Simulation summary

Compound, Case, Method, Remark, "Atomic binding energy to the surface, referenced to the atom in vacuum (positive if bound) [eV]"
single adatom of Ir on a one-layer-thick WS₂ sheet, unreacted adsorbed state, PBEsol, the same calculation in r2SCAN+rVV10 missed its lab check, 3.74
Nb/Ru(0001) (single adatom), unreacted adsorbed state, RPBE, the same calculation in r2SCAN+rVV10 missed its lab check, 6.39
single Ru adatom on bare C54-TiSi2(001), surface reaction allowed, RPBE, "the same calculation in r2SCAN+rVV10 missed its lab check; may include a change of the surface itself; it reacts with the surface, and a lower structure may well be missing; the thin slab distorts; the surface is metastable, as it has a lower form", 6.57
In/Ta(110) (single adatom), unreacted adsorbed state, RPBE, the same calculation in r2SCAN+rVV10 missed its lab check, 2.41
"one Ir adatom on O/TiN(111) (θ_O = 1 ML, O on the sites of the next N layer)", unreacted adsorbed state, RPBE, the same calculation in r2SCAN+rVV10 missed its lab check; rests on an intact structure that is metastable against reacting with the surface; an idealized termination, 0.90
one W atom adsorbed on clean p(2×2)-reconstructed Si(100) with asymmetric dimers, unreacted adsorbed state, HSE06+D3(BJ)//r2SCAN+rVV10, the same calculation in r2SCAN+rVV10 missed its lab check; may include a change of the surface itself; the program warned about an electronic state, 5.35
single Ir adatom on bare hexagonal La2O3(0001), surface reaction allowed, PBEsol, "the same calculation in r2SCAN+rVV10 missed its lab check; it reacts with the surface, and a lower structure may well be missing", 3.85
single titanium adatom supported on monolayer HfS₂ in the 1T phase, unreacted adsorbed state, HSE06+D3(BJ)//r2SCAN+rVV10, the same calculation in r2SCAN+rVV10 missed its lab check, 3.99
single W adatom on Ge(100)-(2×1):H (1 H per Ge dimer atom), surface reaction allowed, PBEsol, "the same calculation in r2SCAN+rVV10 missed its lab check; it reacts with the surface, and a lower structure may well be missing", 5.63
single Cu adatom on α-cristobalite SiO2(101) with 4.9 NH2 per nm², unreacted adsorbed state, PBEsol, "the same calculation in r2SCAN+rVV10 missed its lab check; the surface is metastable, as it has a lower form", 1.05
"single Ni adatom on θ-TaN(0001), with a full layer of NH in the places of the next N", unreacted adsorbed state, RPBE, the same calculation in r2SCAN+rVV10 missed its lab check; an idealized termination, 1.73
"single In adatom on hydroxylated α-Al2O3(0001), with 15.3 bridging OH per nm²", unreacted adsorbed state, PBEsol, the same calculation in r2SCAN+rVV10 missed its lab check, 0.87
isolated tungsten adatom on the clean (010) face of alpha-phase MoO₃, unreacted adsorbed state, HSE06+D3(BJ)//r2SCAN+rVV10, the same calculation in r2SCAN+rVV10 missed its lab check; an atom lies within the surface; rests on an intact structure that is metastable against reacting with the surface; the program warned about an electronic state, 7.32
a single Ni adatom on bare monoclinic HfO2(-111), unreacted with the surface, r2SCAN+rVV10, this method missed its lab check; rests on an intact structure that is metastable against reacting with the surface, 2.17
"a single Al adatom on bare tetragonal W2N(001), of the β-Mo2N type", unreacted with the surface, PBEsol, "the same calculation in r2SCAN+rVV10 missed its lab check; the surface is metastable, as it has a lower form", 4.51
a single Ru adatom on bare GaN(10-10), unreacted with the surface, rev-vdW-DF2, the same calculation in r2SCAN+rVV10 missed its lab check, 3.31
Bi/Ti(0001) (single adatom), unreacted adsorbed state, RPBE, the same calculation in r2SCAN+rVV10 missed its lab check; the slab's magnetism may be an artefact, 3.60
single adatom of Sn on a one-layer-thick MoS₂ sheet, unreacted adsorbed state, PBEsol, the same calculation in r2SCAN+rVV10 missed its lab check; the program warned about an electronic state, 1.20
a single Cu adatom on bare AlN(10-10), unreacted with the surface, HSE06+D3(BJ)//r2SCAN+rVV10, the same calculation in r2SCAN+rVV10 missed its lab check, 2.18
a single Sn adatom on Cu(100), unreacted with the surface, RPBE, the same calculation in r2SCAN+rVV10 missed its lab check, 3.16
Fe/W(110) (single adatom), unreacted adsorbed state, r2SCAN+rVV10, this method missed its lab check, 4.51
single Ti atom adsorbed on clean WC(0001) with W as the outermost layer, unreacted adsorbed state, PBEsol, the same calculation in r2SCAN+rVV10 missed its lab check, 5.17
single Ru adatom on clean TiC(100), unreacted adsorbed state, r2SCAN+rVV10, this method missed its lab check, 4.30
Al/Rh(111) (single adatom), unreacted adsorbed state, r2SCAN+rVV10, this method missed its lab check; the slab's magnetism may be an artefact, 4.75